| Compound | Space group | experimental value | Theory | Bulk modulus K [GPa] |
|---|---|---|---|---|
| Li₄TaBiNb₂O₁₂ | R3, rhombohedral | - | SevenNet-0 (machine-learned potential) | 95 |
| FeCo₄ | C2/m, monoclinic | - | SevenNet-0 (machine-learned potential) | 187 |
| indium(III) antimonide | P4/mmm, tetragonal | InSb (zincblende, F-43m): bulk modulus = 48 GPa (low-temperature limit) | r²SCAN | 51 |
| Pb₄Te₃S | Pm3̄m, cubic | - | PBE | 41 |
| cubic caesium cadmium chloride | - | - | PBE | 30 |
| Mg3ZnGe4O12 | C2 | - | SevenNet-l3i5 (machine-learned potential) | 110 |
| NaLiNb₂O₆ | R3, rhombohedral | - | MACE-MPA-0 (machine-learned potential) | 68 |
| CdMg3ZnTe5 | Pm | - | PET-OMat-S (machine-learned potential) | 35 |